Calculated properties

Q: What does r²SCAN+rVV10 give for MgAu(110) (Pm-3m) on CdZnTe2(100) (P-4m2) [zincblende (110)] (remark: this method failed a lab check: work of separation)?
A: The work per unit area to separate the interface into two free surfaces is 0.928 J/m².

Task: estimate the r²SCAN+rVV10 result for MgO(100) (Fm-3m) on AlSb(110) (F-43m).
Answer: work per unit area to separate the interface into two free surfaces 0.441 J/m², d_min (film–substrate) 1.82 Å and interface dipole (ID) -2.10 eV

Q: What does r²SCAN+rVV10 give for Fm-3m K2O(110) on Pm-3m CsBr(110)?
A: The work per unit area to separate the interface into two free surfaces is 0.613 J/m², the d_min (film–substrate) is 2.96 Å and the interface dipole (ID) is -0.828 eV.

Q: What does r²SCAN+rVV10 give for SrF2(111) (Fm-3m) on Cs2O(0001) (R-3m)?
A: The work per unit area to separate the interface into two free surfaces is 0.229 J/m², the d_min (film–substrate) is 3.51 Å and the interface dipole (ID) is 0.321 eV.